r2SCAN meta-GGA run on (11-20) trigonal SrAl2H2 surface [P-3m1, no. 164], film thickness 11.3 Å finished: calculated band-gap energy = 0.00 eV